Relaxed structures from a DFT study of these cases:
- C on O's site with added F near the interface of amorphous Al2O3 on amorphous InGaZnO4
- C on O's site near the interface of amorphous Al2O3 on amorphous InGaZnO4

They can include metastable forms and reference structures, such as a clean host or a free molecule. Learned potentials proposed many of the starting structures, and made any amorphous part.

A periodic cell (Al52CGa20In20O157Zn20, charge +2), relaxed in r2SCAN:
270
Lattice="11 0 0 0 11 0 0 0 25.6374" pbc="T T T"
O 7.577 9.509 0.231
Ga 8.296 3.762 0.333
O 0.275 9.93 0.269
In 2.579 3.951 0.53
Zn 6.955 0.285 0.692
Zn 3.563 0.533 0.681
O 5.696 7.216 0.663
Ga 5.7 5.322 1.069
O 8.986 5.324 1.127
In 3.568 7.515 1.081
In 9.403 9.089 1.072
O 5.871 3.239 1.201
In 10.957 6.15 1.197
O 1.388 7.722 1.159
O 3.849 5.384 1.361
O 9.079 2.642 1.612
O 3.324 9.818 1.602
O 3.139 2.201 1.671
Zn 10.976 2.904 1.659
O 0.43 0.982 1.776
Zn 1.451 9.629 1.875
O 0.942 4.465 2.207
O 5.809 0.301 2.349
O 8.781 10.612 2.475
Ga 5.733 2.125 2.595
O 9.645 7.559 2.562
O 6.387 5.566 2.851
Zn 8.467 5.81 2.975
Ga 10.363 0.296 3.087
O 4.264 7.695 3.091
Ga 2.821 1.997 3.452
Zn 8.807 2.846 3.493
O 0.372 9.714 3.539
In 4.261 9.863 3.486
O 0.98 6.681 3.788
O 7.108 2.086 3.867
Zn 4.9 4.718 3.904
O 4.558 2.67 3.965
Ga 1.285 4.83 4.019
Ga 10.691 7.977 4.046
In 7.354 10.931 4.127
O 2.92 0.339 4.181
O 9.377 4.489 4.249
Zn 2.83 7.095 4.241
In 6.089 7.343 4.182
O 1.601 2.951 4.384
O 6.023 9.398 4.436
O 10.049 1.417 4.516
O 3.146 5.166 4.611
O 7.988 6.857 4.928
Zn 1.615 10.191 5.027
O 2.908 8.785 5.162
O 6.17 4.272 5.415
Ga 5.749 2.452 5.518
O 8.668 9.972 5.495
Zn 0.107 2.841 5.66
O 0.759 4.781 5.94
In 8.278 4.94 5.924
O 10.624 8.092 5.881
O 6.579 0.91 6.034
O 5.213 6.928 6.026
In 9.716 0.433 6.456
In 2.729 4.03 6.464
In 8.586 8.141 6.615
O 0.771 10.671 6.724
O 4.277 2.547 6.812
Zn 0.196 6.396 6.782
In 3.789 8.1 6.927
O 9.747 2.499 7.089
Zn 5.652 5.345 7.075
O 1.55 2.405 7.246
Zn 2.548 0.697 7.296
O 9.281 6.189 7.412
O 4.11 10.293 7.382
O 1.67 7.477 7.621
In 6.312 10.625 7.635
O 7.321 4.234 7.688
O 3.772 5.293 7.744
Ga 0.723 9.082 7.737
O 7.02 8.679 7.885
O 8.427 0.332 8.151
In 7.966 2.417 8.492
Ga 4.447 2.224 8.629
O 10.068 9.003 8.611
In 0.105 2.886 8.757
O 6.09 1.521 8.853
Zn 8.239 5.436 9.025
O 4.138 8.109 9.003
O 1.87 9.602 9.171
O 3.264 0.914 9.261
O 6.069 5.921 9.313
Ga 3.822 9.982 9.309
Ga 4.331 5.337 9.49
O 9.254 3.683 9.668
Zn 2.262 7.555 9.654
O 0.007 1.094 9.845
In 6.218 7.963 9.755
O 4.223 3.501 9.948
O 1.369 4.074 9.869
O 5.659 10.059 9.91
In 9.382 10.855 9.944
Ga 9.996 7.933 10.147
O 8.393 7.032 10.23
Zn 1.61 0.15 10.339
O 0.523 7.008 10.467
Zn 6.215 0.711 10.742
O 8.049 1.314 10.734
O 3.411 6.286 10.754
Ga 2.653 3.215 10.883
O 9.854 9.404 11.34
O 2.901 9.849 11.549
In 0.842 5.331 11.585
O 2.116 1.64 11.691
In 9.077 2.854 11.677
O 5.984 7.532 12.046
Zn 7.84 6.512 12.058
O 5.117 1.294 12.201
O 2.619 4.394 12.303
O 10.833 3.641 12.392
O 8.077 4.656 12.39
Ga 4.369 6.371 12.375
Zn 3.512 0.392 12.505
O 10.002 1.142 12.915
Ga 0.79 1.421 12.992
Ga 2.351 9.054 13.156
Ga 9.818 9.136 13.189
O 8.349 7.985 13.263
O 4.991 3.712 13.409
O 3.335 7.464 13.403
O 0.576 8.439 13.484
Ga 5.918 1.98 13.64
C 5.313 4.96 13.572
O 0.395 5.746 13.648
Ga 6.583 8.519 13.631
O 1.801 0.01 13.764
O 7.629 2.487 13.849
Zn 2.982 3.529 13.878
O 6.378 10.284 14
Al 8.032 4.25 14.081
Al 0.091 4.105 14.18
O 1.196 2.655 14.304
Al 0.602 7.118 14.686
O 9.582 10.066 14.745
In 9.23 1.147 14.88
O 9.517 3.76 14.918
O 7.674 5.705 15.002
O 3.153 9.316 14.975
O 5.754 7.649 15.154
O 5.272 1.481 15.311
Al 3.662 7.596 15.291
O 4.092 5.805 15.435
Al 5.877 5.747 15.469
Al 2.036 10.544 15.55
Al 6.195 10.937 15.606
O 1.976 6.89 15.702
O 3.158 3.487 15.787
O 10.244 7.36 15.752
O 0.78 4.357 16.009
Al 2.493 5.208 16.138
O 7.767 0.472 16.233
Al 1.378 2.575 16.167
Al 8.664 6.639 16.181
O 2.31 1.096 16.285
Al 9.887 9.094 16.253
O 0.604 9.776 16.324
Al 4.691 2.803 16.415
O 5.889 4.116 16.443
O 8.192 8.377 16.417
O 10.588 1.961 16.455
O 5.544 9.793 16.745
Al 9.767 3.59 16.767
Al 6.497 8.239 16.887
O 8.988 5.198 17.206
O 8.08 2.9 17.304
O 6.733 6.398 17.28
O 3.966 7.757 17.293
Al 7.264 4.483 17.541
O 2.831 10.277 17.698
Al 7.869 1.238 17.827
O 4.355 2.074 17.944
O 2.538 5.292 17.89
Al 4.263 9.378 17.88
Al 1.101 9.682 18.029
O 1.583 2.664 18.058
Al 2.697 1.127 18.153
Al 2.773 6.968 18.369
O 10.191 9.184 18.386
O 10.363 3.563 18.521
O 1.4 8.042 18.552
O 6.47 0.57 18.656
O 9.344 0.873 18.734
Al 10.92 1.844 18.705
Al 1.18 4.384 18.698
O 6.664 8.518 18.687
O 0.914 0.274 18.822
O 0.13 5.817 18.869
Al 7.197 6.835 19.139
Al 9.455 5.13 19.203
Al 10.724 7.512 19.232
O 7.451 4.832 19.285
O 8.951 6.931 19.275
Al 5.152 1.585 19.506
Al 9.499 10.336 19.608
O 4.557 9.41 19.667
Al 6.383 9.998 19.811
O 3.386 0.974 19.88
O 3.467 6.796 19.976
O 1.881 4.298 20.38
O 5.957 6.442 20.362
O 0.475 1.964 20.46
O 6.035 2.863 20.467
O 8.019 10.178 20.472
Al 0.992 0.238 20.728
Al 6.17 4.681 20.808
Al 4.856 7.816 20.776
O 5.596 0.413 20.898
O 9.769 4.788 20.924
O 2.103 9.825 20.853
O 0.129 7.552 20.964
O 10.467 10.389 21.043
Al 3.784 10.555 20.96
Al 2.961 5.531 21.097
Al 1.298 3.05 21.518
O 6.218 8.835 21.46
O 4.385 4.611 21.65
Al 6.626 1.717 21.849
Al 0.047 5.863 21.803
Al 1.681 8.232 21.783
O 3.617 8.276 22.035
Al 7.616 9.664 22.13
O 1.809 6.331 22.169
O 8.299 2.386 22.264
O 7.213 4.899 22.309
Al 8.912 4.25 22.406
O 1.002 0.514 22.532
O 2.688 2.509 22.533
O 0.383 4.006 22.65
O 3.879 10.991 22.765
Al 4.151 3.416 22.946
Al 10.614 10.278 22.867
O 7.006 0.141 23.009
O 9.077 9.118 22.984
O 5.623 2.449 23.142
O 9.781 5.999 23.076
Al 2.469 0.892 23.326
O 0.774 8.902 23.281
O 5.034 6.464 23.611
Al 6.593 5.789 23.724
Al 4.146 7.931 23.66
Al 5.364 10.861 23.748
Al 9.277 7.507 23.778
Al 8.728 1.765 23.889
O 10.015 0.561 24.194
O 9.321 3.585 24.239
O 7.583 7.202 24.21
O 5.358 9.155 24.257
Al 0.109 3.955 24.362
O 4.067 3.506 24.714
O 2.82 8.059 24.781
O 2.149 0.548 24.98
Al 5.721 2.669 25.041
Al 1.039 8.417 25.027
O 6.698 4.635 25.113
O 5.205 0.838 25.236
O 7.51 1.981 25.186
O 1.009 5.167 25.241
O 10.271 7.684 25.241
Al 6.555 8.257 25.214
O 0.595 2.592 25.373
Al 0.449 0.757 25.528

A periodic cell (Al52CFGa20In20O157Zn20, charge +5), relaxed in r2SCAN:
271
Lattice="11 0 0 0 11 0 0 0 25.6374" pbc="T T T"
O 0.262 9.846 0.242
Ga 8.242 3.677 0.266
O 7.519 9.418 0.301
In 2.561 3.847 0.444
O 5.504 7.084 0.423
Zn 6.9 0.215 0.691
Zn 3.555 0.456 0.706
Ga 5.629 5.248 1.022
In 10.865 6.044 1.049
In 9.393 9.048 1.042
O 5.873 3.241 1.126
O 8.886 5.247 1.067
In 3.492 7.44 1.179
O 1.325 7.627 1.201
O 3.773 5.285 1.424
O 9.073 2.608 1.565
Zn 10.96 2.786 1.607
O 0.42 0.882 1.745
O 3.082 2.122 1.719
O 3.288 9.792 1.714
Zn 1.416 9.612 1.852
O 0.965 4.366 2.076
O 5.751 0.271 2.358
O 8.755 10.565 2.439
Ga 5.623 2.106 2.485
O 9.627 7.405 2.468
O 6.36 5.632 2.801
Zn 8.357 5.815 2.885
Ga 10.338 0.244 3.078
O 4.241 7.69 3.175
Zn 8.743 2.881 3.41
Ga 2.791 2.001 3.527
O 0.308 9.607 3.462
In 4.127 9.89 3.628
O 7.031 2.151 3.729
Ga 1.675 4.813 3.678
O 4.53 2.768 3.838
Zn 5.022 4.736 3.927
O 1.082 6.532 3.932
Ga 10.703 7.782 3.884
In 7.323 10.928 4.043
O 9.37 4.481 4.335
In 6.007 7.404 4.348
O 2.802 0.404 4.419
O 10.033 1.522 4.368
O 1.612 3.112 4.527
Zn 2.904 7.104 4.464
O 5.928 9.475 4.566
O 3.255 5.171 4.677
O 7.954 6.959 4.907
Ga 5.838 2.463 5.347
O 2.905 8.84 5.281
Zn 1.156 9.633 5.25
Zn 10.771 3.409 5.357
O 8.753 10.089 5.422
O 6.202 4.294 5.509
O 10.728 8.11 5.677
O 6.792 0.993 5.901
In 8.211 5.115 5.949
O 5.1 6.904 6.188
In 9.692 0.689 6.341
O 4.222 2.211 6.337
Zn 2.783 0.73 6.422
In 2.784 3.961 6.457
In 8.685 8.319 6.522
O 0.798 4.702 6.702
O 0.707 10.878 6.671
Zn 0.378 6.628 6.912
O 9.821 2.722 6.959
In 3.756 8.21 7.109
O 9.386 6.459 7.343
Zn 5.65 5.373 7.375
O 4.18 10.525 7.464
In 6.434 10.812 7.527
O 2.113 2.191 7.774
O 7.44 4.537 7.824
F 2.985 6.141 7.762
O 1.54 8.063 7.753
O 7.03 8.833 7.815
O 8.487 0.534 8.095
O 4.225 4.084 8.075
Ga 0.76 9.681 8.079
Ga 4.314 2.254 8.236
In 8.116 2.642 8.446
In 0.365 3.401 8.471
O 6.101 1.767 8.573
O 10.036 9.311 8.679
Zn 8.632 5.623 8.963
O 5.4 6.13 9.239
O 3.982 8.441 9.2
Ga 3.849 10.321 9.334
Ga 3.663 5.294 9.411
O 1.902 10.224 9.446
O 9.558 4.014 9.527
In 6.179 8.02 9.58
O 10.826 1.642 9.745
O 1.894 4.38 9.698
Zn 2.09 7.91 9.732
Zn 1.677 1.174 9.758
O 3.793 1.262 9.78
In 9.46 0.102 9.939
Ga 9.825 8.1 10.096
O 5.7 10.229 10.074
O 8.225 7.121 10.174
Zn 6.261 1.126 10.446
O 0.349 7.157 10.369
O 8.093 1.643 10.537
O 4.703 3.751 10.814
O 3.018 6.417 10.877
In 1.058 5.427 11.29
O 9.661 9.513 11.319
In 9.417 2.962 11.445
Ga 3.734 2.137 11.542
O 2.045 1.594 11.669
O 3.407 9.248 11.86
C 4.73 4.353 11.965
Zn 7.783 6.33 11.973
Ga 4.147 7.419 11.969
O 5.918 7.986 11.98
Zn 5.175 10.097 12.021
O 5.225 1.237 12.206
O 10.951 4.009 12.234
O 5.306 5.413 12.243
O 8.081 4.489 12.303
O 10.103 1.317 12.812
O 3.969 3.731 12.859
Ga 0.941 1.279 13.075
Ga 9.852 8.964 13.066
O 8.35 7.776 13.222
O 0.623 8.23 13.307
Ga 2.294 9.198 13.333
O 1.24 5.516 13.635
O 3.365 7.215 13.591
O 6.363 10.29 13.606
Ga 6.149 1.159 13.843
Zn 3.229 5.234 13.85
Ga 6.706 8.466 13.756
O 1.51 10.776 13.95
O 7.581 2.292 13.967
Al 8.012 4.041 13.99
Al 0.242 4.059 14.018
O 1.208 2.63 14.254
O 9.562 9.969 14.544
Al 0.785 6.972 14.572
O 9.611 3.951 14.725
In 9.307 1.089 14.789
O 7.402 5.489 14.895
O 3.11 9.225 15.061
O 5.791 7.677 15.232
O 10.229 7.192 15.346
O 5.304 1.417 15.486
O 4.119 5.752 15.526
Al 3.66 7.559 15.466
Al 1.982 10.429 15.74
Al 5.839 5.744 15.822
O 1.972 6.82 15.82
O 3.06 3.512 15.867
Al 8.679 6.469 15.879
Al 9.89 8.936 15.96
Al 1.427 2.541 16.073
O 0.694 4.32 16.11
O 7.897 0.332 16.247
O 2.267 1.03 16.318
O 10.576 1.934 16.317
Al 2.397 5.119 16.326
O 8.262 8.206 16.306
Al 4.553 2.804 16.444
O 0.488 9.603 16.402
Al 6.149 0.325 16.613
Al 9.927 3.663 16.629
O 5.823 4.061 16.595
Al 6.588 8.245 16.932
O 5.519 9.741 16.865
O 8.226 2.9 17.039
O 8.984 5.209 17.069
O 6.677 6.366 17.313
O 3.964 7.648 17.377
Al 7.352 4.356 17.498
O 2.727 10.133 17.641
Al 8.143 1.323 17.732
O 4.226 1.965 17.947
Al 4.185 9.282 17.945
O 2.553 5.234 18.047
O 1.53 2.598 18.091
Al 0.994 9.539 18.148
Al 2.612 1.039 18.194
O 6.493 0.936 18.257
O 10.31 3.504 18.495
Al 2.833 6.887 18.567
O 10.239 9.073 18.642
O 1.428 7.915 18.667
O 6.76 8.446 18.707
O 0.905 0.217 18.84
O 9.383 0.834 18.822
Al 10.937 1.816 18.758
Al 1.157 4.301 18.76
O 0.111 5.724 18.928
Al 7.217 6.733 19.129
O 7.508 4.674 19.233
Al 9.454 5.023 19.261
Al 10.695 7.409 19.335
O 8.942 6.798 19.352
Al 5.126 1.497 19.464
O 4.545 9.34 19.667
Al 9.463 10.266 19.683
O 3.396 0.782 19.907
Al 6.315 9.658 19.997
O 3.532 6.69 20.177
O 5.989 2.781 20.444
O 1.86 4.2 20.434
O 6.024 6.299 20.364
O 0.443 1.895 20.505
O 7.982 10.002 20.485
O 5.821 0.326 20.698
Al 0.922 0.169 20.757
Al 6.196 4.547 20.757
O 1.927 9.683 20.794
O 9.767 4.663 20.971
Al 3.627 10.256 20.963
O 0.068 7.419 21.071
O 10.368 10.41 21.145
Al 2.93 5.39 21.185
Al 4.94 7.419 21.264
Al 1.286 2.952 21.554
O 6.225 8.693 21.57
O 4.388 4.494 21.679
Al 6.658 1.613 21.751
Al 1.612 8.129 21.808
Al 0.037 5.736 21.874
O 3.55 8.428 22.061
O 8.285 2.307 22.236
O 1.816 6.26 22.241
Al 7.654 9.58 22.179
O 7.181 4.797 22.286
Al 8.867 4.152 22.418
O 2.67 2.399 22.541
O 1.02 0.403 22.562
O 0.413 3.945 22.668
O 3.924 10.95 22.685
Al 4.158 3.247 22.888
Al 10.609 10.2 22.916
O 7.053 0.073 23.013
O 9.083 9.031 23.048
O 5.601 2.242 23.101
O 9.732 5.872 23.129
O 5.072 6.676 23.065
Al 2.498 0.783 23.314
O 0.769 8.822 23.314
Al 6.516 5.781 23.605
Al 4.087 8.044 23.691
Al 5.38 10.906 23.718
Al 9.233 7.401 23.779
Al 8.682 1.643 23.852
O 10.004 0.489 24.213
O 9.306 3.469 24.225
O 7.51 7.159 24.182
Al 0.082 3.856 24.348
O 5.331 9.193 24.289
O 4.072 3.458 24.653
O 2.807 7.981 24.848
O 2.177 0.442 24.977
Al 5.718 2.634 24.984
O 6.579 4.61 24.985
Al 1.018 8.332 25.038
O 7.48 1.929 25.162
O 0.983 5.099 25.179
O 10.232 7.606 25.239
Al 6.507 8.225 25.2
O 5.184 0.813 25.257
O 0.646 2.514 25.349
Al 0.462 0.674 25.494

A periodic cell (Al52CFGa20In20O157Zn20, charge +5), relaxed in r2SCAN:
271
Lattice="11 0 0 0 11 0 0 0 25.6374" pbc="T T T"
O 0.25 9.848 0.247
Ga 8.236 3.682 0.272
O 7.508 9.401 0.326
In 2.548 3.854 0.422
O 5.499 7.072 0.428
Zn 6.908 0.204 0.713
Zn 3.545 0.462 0.694
Ga 5.626 5.239 1.023
O 5.862 3.228 1.139
O 8.875 5.256 1.085
In 10.848 6.057 1.062
In 9.384 9.041 1.065
In 3.485 7.421 1.176
O 1.322 7.626 1.21
O 3.768 5.269 1.426
O 9.059 2.618 1.585
Zn 10.946 2.807 1.596
O 0.404 0.903 1.74
O 3.065 2.132 1.7
O 3.273 9.802 1.704
Zn 1.405 9.6 1.84
O 0.938 4.393 2.075
O 5.735 0.259 2.394
O 8.713 10.583 2.438
Ga 5.616 2.097 2.5
O 9.64 7.422 2.522
O 6.359 5.62 2.804
Zn 8.361 5.835 2.902
Ga 10.294 0.281 3.049
O 4.243 7.678 3.16
Zn 8.727 2.892 3.426
O 0.277 9.639 3.444
Ga 2.76 2.016 3.492
In 4.182 9.902 3.569
Ga 1.645 4.861 3.662
O 7.019 2.148 3.751
O 4.508 2.754 3.845
Zn 4.999 4.724 3.899
O 1.077 6.574 3.987
Ga 10.7 7.836 3.962
In 7.323 10.923 4.098
In 5.989 7.381 4.336
O 2.775 0.428 4.412
O 10.022 1.52 4.38
O 9.351 4.486 4.358
O 1.576 3.127 4.491
Zn 2.916 7.13 4.508
O 3.236 5.172 4.639
O 5.927 9.453 4.593
O 7.918 6.974 4.934
Zn 1.342 9.914 5.038
O 2.971 8.919 5.201
Ga 5.849 2.474 5.359
Zn 10.74 3.417 5.375
O 8.755 10.09 5.444
O 6.173 4.314 5.508
O 10.714 8.14 5.751
O 6.77 0.996 5.937
In 8.18 5.133 5.961
O 4.969 6.866 6.16
In 2.735 3.869 6.329
In 9.753 0.653 6.361
O 4.244 2.243 6.356
Zn 2.803 0.754 6.456
In 8.685 8.331 6.579
O 0.769 10.829 6.642
O 0.824 4.704 6.716
Zn 0.361 6.602 6.874
O 9.86 2.684 6.98
In 3.927 8.419 7.024
O 9.368 6.423 7.325
Zn 5.605 5.369 7.374
O 4.209 10.576 7.442
O 1.802 7.9 7.593
In 6.453 10.855 7.609
O 2.116 2.216 7.714
O 7.406 4.529 7.834
O 6.958 8.82 7.809
Ga 0.822 9.467 7.906
O 4.042 4.235 8.005
O 8.488 0.518 8.094
Ga 4.262 2.361 8.25
In 8.141 2.641 8.446
In 0.413 3.384 8.504
O 6.062 1.879 8.608
O 10.086 9.243 8.569
Zn 8.636 5.602 8.96
O 5.302 6.129 9.209
O 4.075 8.478 9.16
O 1.927 10.118 9.313
Ga 3.875 10.355 9.323
O 9.573 3.992 9.517
Ga 3.686 5.2 9.602
Zn 2.208 7.91 9.642
In 6.202 7.981 9.637
O 10.849 1.592 9.712
O 1.887 4.445 9.713
Zn 1.631 1 9.835
O 3.713 1.301 9.753
In 9.495 0.034 9.902
O 0.451 7.105 9.901
O 5.709 10.328 10.033
O 8.223 7.123 10.126
Ga 9.896 8.021 10.052
Zn 6.28 1.204 10.469
O 8.137 1.598 10.512
O 4.592 3.791 10.803
O 2.992 6.461 10.906
In 0.912 5.556 11.247
O 9.752 9.443 11.259
In 9.43 2.924 11.448
Ga 3.689 2.125 11.555
O 2.054 1.449 11.713
O 5.827 8.088 11.925
O 3.357 9.323 11.868
C 4.69 4.357 12
Zn 8.131 6.285 12.021
F 10.139 6.631 12.037
Ga 4.078 7.503 11.982
Zn 5.16 10.143 11.987
O 0.075 3.888 12.116
O 5.229 1.292 12.189
O 8.092 4.409 12.3
O 5.286 5.394 12.261
O 10.106 1.321 12.833
O 3.96 3.697 12.882
Ga 9.854 8.841 13.024
Ga 0.932 1.283 13.131
O 8.247 7.825 13.232
O 0.684 8.268 13.333
Ga 2.288 9.267 13.377
O 1.232 5.493 13.618
O 3.371 7.22 13.611
O 6.302 10.314 13.606
Ga 6.625 8.481 13.732
Ga 6.131 1.173 13.855
Al 0.234 4.032 13.88
Zn 3.206 5.235 13.863
O 7.59 2.27 13.993
Al 8.028 4.014 14.003
O 1.5 10.811 14.033
O 1.224 2.663 14.274
Al 0.79 6.956 14.54
O 9.573 9.93 14.479
O 9.657 3.989 14.693
In 9.306 1.034 14.793
O 7.403 5.467 14.894
O 3.108 9.234 15.095
O 5.778 7.68 15.236
O 10.217 7.185 15.284
O 5.298 1.42 15.502
O 4.115 5.748 15.532
Al 3.649 7.557 15.478
Al 5.837 5.739 15.82
O 1.959 6.803 15.812
Al 1.974 10.429 15.798
O 3.058 3.511 15.89
Al 8.684 6.459 15.863
Al 9.89 8.923 15.905
Al 1.418 2.55 16.099
O 7.901 0.305 16.257
O 10.569 1.929 16.292
O 0.709 4.306 16.271
O 8.28 8.193 16.318
O 2.259 1.037 16.357
Al 2.393 5.117 16.352
O 0.459 9.6 16.43
Al 4.547 2.804 16.467
Al 6.15 0.323 16.621
Al 9.945 3.663 16.628
O 5.82 4.058 16.604
Al 6.599 8.245 16.93
O 5.518 9.741 16.878
O 8.23 2.894 17.012
O 8.985 5.205 17.061
O 6.673 6.366 17.311
O 3.951 7.649 17.385
Al 7.359 4.348 17.488
Al 8.154 1.324 17.726
O 2.709 10.125 17.663
Al 4.179 9.28 17.95
O 4.219 1.965 17.971
O 1.518 2.577 18.142
O 2.574 5.237 18.072
Al 2.601 1.039 18.224
Al 0.969 9.528 18.178
O 6.498 0.952 18.256
O 10.282 3.485 18.515
Al 2.833 6.89 18.582
Al 1.145 4.303 18.725
O 1.42 7.904 18.686
O 6.757 8.441 18.711
O 10.238 9.064 18.698
O 9.375 0.831 18.837
Al 10.929 1.815 18.806
O 0.892 0.207 18.876
O 0.098 5.716 18.939
Al 7.21 6.726 19.124
O 7.499 4.659 19.229
Al 9.447 5.008 19.273
O 8.93 6.782 19.367
Al 10.681 7.397 19.354
Al 5.128 1.49 19.473
O 4.54 9.333 19.675
Al 9.455 10.266 19.704
O 3.395 0.769 19.929
Al 6.311 9.646 20.005
O 3.533 6.694 20.193
O 1.843 4.204 20.428
O 6.024 6.293 20.369
O 0.424 1.883 20.549
O 5.984 2.775 20.46
O 7.975 9.989 20.499
O 5.829 0.32 20.702
Al 0.908 0.156 20.784
Al 6.194 4.541 20.753
O 1.913 9.67 20.812
O 9.755 4.655 20.987
Al 3.616 10.238 20.975
O 0.054 7.405 21.09
Al 2.922 5.383 21.18
O 10.347 10.414 21.175
Al 4.936 7.411 21.271
Al 1.287 2.96 21.553
O 6.217 8.687 21.584
O 4.382 4.488 21.681
Al 6.656 1.605 21.755
Al 1.603 8.114 21.817
Al 0.034 5.724 21.881
O 3.547 8.427 22.07
O 8.278 2.301 22.248
O 1.817 6.254 22.247
Al 7.65 9.571 22.189
O 7.17 4.789 22.294
Al 8.854 4.142 22.425
O 2.666 2.392 22.543
O 1.016 0.376 22.589
O 0.42 3.948 22.676
O 3.924 10.943 22.698
Al 4.157 3.236 22.885
Al 10.599 10.188 22.935
O 7.057 0.068 23.029
O 5.597 2.225 23.113
O 5.066 6.67 23.078
O 9.072 9.023 23.07
O 9.737 5.859 23.153
Al 2.496 0.779 23.318
O 0.754 8.802 23.327
Al 6.508 5.773 23.611
Al 4.084 8.043 23.696
Al 5.382 10.902 23.727
Al 9.23 7.391 23.791
Al 8.668 1.631 23.86
O 9.994 0.488 24.229
O 9.295 3.466 24.236
O 7.507 7.145 24.193
Al 0.066 3.875 24.348
O 5.329 9.188 24.3
O 4.072 3.451 24.652
O 2.803 7.979 24.856
O 2.167 0.452 24.983
Al 5.714 2.622 24.993
O 6.577 4.6 24.998
Al 1.011 8.325 25.045
O 7.477 1.923 25.18
O 0.971 5.114 25.185
Al 6.503 8.214 25.206
O 5.189 0.801 25.276
O 0.638 2.53 25.348
O 10.218 7.606 25.26
Al 0.451 0.682 25.49
